DFT results

compound	case	theory	remark	electronic reaction energy [eV]	reaction free energy with each gas at 1 bar (200 °C) [eV]	reaction free energy with each gas at 1 bar (300 °C) [eV]	reaction free energy with each gas at 1 bar (400 °C) [eV]
reaction Rh(cod)Cp(g) + 26 HCOOH(g) → Rh(s) + 39 CO(g) + 43/2 H2(g) + 13 H2O(g)	cod: 1,5-cyclooctadiene	RPBE//rev-vdW-DF2	this method missed its lab check, putting depositions too far uphill	34.64	-3.66	-10.26	-16.89
the reaction MoH2Cp2(g) + 2 CH3CH(CH3)OH(g) → Mo(s) + 2 cyclo[CH2CH2CH2CHCH](g) + 2 CH3C(CH3)O(g)	-	optB88-vdW//rev-vdW-DF2	this method missed its lab check, putting depositions too far uphill	-0.80	-1.75	-1.96	-2.17
the reaction RuCp2(g) + 2 HCHO(g) → Ru(s) + 5 C2H2(g) + 2 CO(g) + 2 H2(g)	-	r2SCAN+rVV10//rev-vdW-DF2	this method missed its lab check, putting depositions too far uphill	12.11	6.75	5.79	4.83
reaction Ir(EtCp)(chd)(g) + 9/2 H2(g) → Ir(s) + 13/2 C2H4(g)	chd: 1,3-cyclohexadiene	rev-vdW-DF2	this method missed its lab check, putting depositions too far uphill	1.11	-0.21	-0.58	-0.92